Crystal & Symmetry & Case & Theory & Work function [eV] \\
\hline
cubic BaPdGe & P213, no. 198 & (001) surface, 13.5 Å thick film & WC & 2.56 \\
monoclinic PdCu4 & C2/m, no. 12 & (010) surface, 7.3 Å thick film & r2SCAN & 4.57 \\